Calculated properties

DD-RSH-CAM gives As_i in monoclinic Al7BN8 (space group Cm) (alloy with ordered site occupancies) (remark: a lower state may be missing; the carriers may be the host's own; a charge may not be stable; this method missed its lab check) a transition level above valence band (-2/-3) of 5.37 eV and a transition level below conduction band (-2/-3) of 0.54 eV. HSE06 predicts that Pt_Si in 4H-carborundum (space group P6_3mc) (site 2b, first coordination shell 4 × C, average site–C distance 1.89 Å) (remark: spin-orbit coupling matters here, and is left out; less sure for a partly filled d or f shell; the host's gap may be too narrow) has a transition level above valence band (-1/-2) of 2.66 eV and a transition level below conduction band (-1/-2) of 0.48 eV. DD-RSH-CAM predicts that Co_Si in Si (elemental silicon) (remark: may be too deep; less sure for a partly filled d or f shell; this method missed its lab check) has a transition level above valence band (0/-1) of 0.76 eV and a transition level below conduction band (0/-1) of 0.33 eV. In the lab, Si (Fd-3m) shows a defect level above the valence band of 0.39 eV (for Co, acceptor) and a defect level below the conduction band of 0.41 eV (single crystal, for Co, acceptor, substitutional, one of two acceptor levels). r2SCAN with HSE06 band edges + a polaron self-interaction correction predicts that Ba_Al in AlN (aluminium nitride) (remark: the host's gap may be too narrow; this method missed its lab check) has a transition level above valence band (0/-1) of 1.86 eV and a transition level below conduction band (0/-1) of 3.74 eV. HSE06 predicts that B_Ge in rutile germanium oxide (space group P4_2/mnm) (remark: the host's gap may be too narrow; not checked against measurements) has a transition level above valence band (+3/+2) of 0.55 eV and a transition level below conduction band (+3/+2) of 3.26 eV. DD-RSH-CAM predicts that Sb_Ta in B-tantalum(V) oxide has a transition level above valence band (+1/0) of 1.52 eV, a transition level below conduction band (+1/0) of 4.13 eV, a transition level above valence band (0/-2) of 4.51 eV and a transition level below conduction band (0/-2) of 1.14 eV. HSE06 gives interstitial O in amorphous In-Ga-Zn oxide (In:Ga:Zn = 3:1:1) (at a site where it rests at charge 0 as a peroxide ion, with O bonded to Zn at 1.97 Å, Ga at 2.04 Å, and O bonded to In at 2.09 Å, In at 2.19 Å) (remark: a learned potential made the glass; not checked against measurements, and a related check on crystals missed; one site in one model) a transition level above valence band (0/-2) of 1.82 eV. DD-RSH-CAM gives W_Zr in monoclinic zirconium oxide (space group P2_1/c) (remark: spin-orbit coupling matters here, and is left out; less sure for a partly filled d or f shell; a charge may not be stable) a transition level above valence band (-1/-2) of 6.16 eV and a transition level below conduction band (-1/-2) of 0.13 eV. dielectric-dependent range-separated hybrid r2SCAN gives a single O2-for-Se substitution in freestanding 1L InSe (remark: the defect holds the carrier little better than the perfect sheet does; a charge is only barely stable; such values missed their lab check) a transition level above valence band (+2/+1) of -0.20 eV, a transition level below conduction band (+2/+1) of 3.38 eV, a transition level relative to the vacuum level (+2/+1) of -7.14 eV, a transition level above valence band (+1/0) of 0.26 eV, a transition level below conduction band (+1/0) of 2.92 eV and a transition level relative to the vacuum level (+1/0) of -6.69 eV. HSE06 predicts that the N-for-O substitution in amorphous Ga-Zn oxide with 2 Ga to every 1 Zn (on a threefold-coordinated O site with Ga (1.81, 1.88 Å) and Zn (1.99 Å) neighbors in the pristine host) (remark: a learned potential made the glass; not checked against measurements, and a related check on crystals missed; one site in one model) has a transition level above valence band (+1/-1) of 1.98 eV. r2SCAN+rVV10 with spin–orbit coupling gives Se adatom on a freestanding 2H-WS2 monolayer (remark: such values missed their lab check) a transition level above valence band (0/-1) of 2.12 eV, a transition level below conduction band (0/-1) of -0.41 eV and a transition level relative to the vacuum level (0/-1) of -3.60 eV. DD-RSH-CAM predicts that O_i in β-trisilicon tetranitride (remark: a lower state may be missing; the carriers may be the host's own; a charge may not be stable; this method missed its lab check) has a transition level above valence band (+2/+1) of 0.51 eV, a transition level below conduction band (+2/+1) of 6.38 eV, a transition level above valence band (+1/0) of 0.98 eV and a transition level below conduction band (+1/0) of 5.90 eV.